HSE06 run on ErLi2RbCl6 (space group P312, No. 149) (remark: 4f levels left out) finished: calculated energy band gap = 6.89 eV
r2SCAN run on Ta2AlGaNa4O10 (space group Pmc21, No. 26) finished: calculated energy band gap = 3.04 eV